Crystal; Case; Functional; Remark; A_iso(177Hf) of the atom with the highest spin population, q = 0 [MHz]
interstitial hydrogen close to the interface of o-HfO2(100) with amorphous SiO2; z = 1.0 Å into a-SiO2 (z = 0 at interface 2), nearest bonded atoms 1 O at q = +1, 1 Hf and 1 Si at q = -1; HSE06; "one site in one model; the H stays a proton, with its electrons on the stack's own atoms; this method missed its lab check"; 142.0